Computed values

formula & symmetry & functional & remark & result & experimental value \\
\hline
Pt₂Al₃Si & Pn3̄m, cubic & r²SCAN+rVV10, from the optical spectrum & - & plasma energy of the free electrons 6.24 eV & - \\
ThMg₂Ge₂ & P3̄m1, trigonal & r²SCAN+rVV10 & - & theoretical band gap 0.20 eV & - \\
Ac₂CdO₄ & I4/mmm, tetragonal & HSE & - & theoretical least direct gap 2.43 eV & - \\
Zr4C3N & Pm-3m & r²SCAN & - & density 6.72 g/cm³; energy above competing phases -1 meV/atom; cohesive energy 7.58 eV/atom; states at Fermi level 0.19 per eV per atom & - \\
KNbO₂F₂ & P2₁/m, monoclinic & r²SCAN+rVV10 & - & volume 16.1 Å³ per atom & - \\
YMg₂ & Fd3̄m, cubic & isotropic Eliashberg theory in PBEsol & - & superconducting temperature by isotropic Eliashberg theory 0.8 K & - \\
ordered W₀.₅Mo₀.₅O₃ & Pc, monoclinic & derived from perturbation theory for the dielectric response (r²SCAN) & - & largest principal refractive index 2.56; largest principal Born charge of Mo 9.78 e & - \\
Na₂Mg₁₁Ga₆ & R3̄m, rhombohedral & r²SCAN & - & density 2.98 g/cm³; energy above competing phases 94 meV/atom; cohesive energy 2.05 eV/atom; states at Fermi level 0.38 per eV per atom & - \\
Rb₂NaErF₆ & Fm3̄m, cubic & r²SCAN & 4f moments left out & net magnetic moment 0.00 μB per atom & - \\
BaCu₂Se₂ & Pnma, orthorhombic & a learned potential, Reuss's bound at 300 K, on a structure that the potential relaxed and DFT didn't & - & Reuss bulk modulus at 300 K by a learned potential 60.1 GPa & - \\
CaSnTeO₆ & P312, trigonal & G0W0 from r²SCAN & - & least direct gap by G0W0 from r2SCAN 5.70 eV; excess of the least direct gap over the band gap by G0W0 from r2SCAN 0.29 eV & - \\
rock-salt TlCl & Fm-3m & r²SCAN+rVV10 & - & density 6.18 g/cm³; energy above competing phases 38 meV/atom; cohesive energy 3.01 eV/atom & density = 6.37 g/cm³ (NaCl structure); TlCl (Pm-3m): cohesive energy = 2.6 eV per atom \\